RPBE run on Cu diffusion along the Σ7 (21-30)[0001] symmetric tilt grain boundary in hcp Ru (remark: the same calculation in r2SCAN missed its lab check) finished: migration energy of the Cu–vacancy pair on Ru sites along [45̄10] = 2.32 eV, migration energy of the Cu interstitial or interstitialcy along [0001] = 1.20 eV